Simulation summary

## HBr adsorbed on bare wurtzite ZnO(10-10), coverage 0.75 per nm², intact
r2SCAN+rVV10 results
remark: at best metastable, as a reacted form is lower in r2SCAN+rVV10
length of the shortest adsorbate-to-surface Br-Zn bond: 2.64 Å
largest change in Br–H bond distance upon adsorption: 0.014 Å